Calculated properties

Crystal, System, Functional, Remark, Upper bound on log10(k∞/s⁻¹) at 200 °C, Upper bound on log10(k∞/s⁻¹) at 300 °C, Upper bound on log10(k∞/s⁻¹) at 400 °C
gas-phase reaction RhCp(cod) → RhCp + cod, "cod: 1,5-cyclooctadiene", a collision-limit estimate on PBE0-D3(BJ), not checked against measurements, -18.7, -11.9, -7.1
the gas-phase reaction ZnI → Zn + I, -, a collision-limit estimate on ωB97M-V//PBE0-D3(BJ), not checked against measurements, 3.5, 5.3, 6.6
gas-phase reaction SiCl3(acac) → SiCl3 + acac, acac: acetylacetonato, a collision-limit estimate on PBE0-D3(BJ), not checked against measurements, -21.9, -14.4, -9.2
gas-phase reaction Ba(nacnac)2 → Ba(nacnac) + nacnac, "nacnac: N,N'-dimethyl-2,4-pentanediiminato", a collision-limit estimate on r2SCAN-D4//PBE0-D3(BJ), not checked against measurements, -18.4, -11.6, -6.8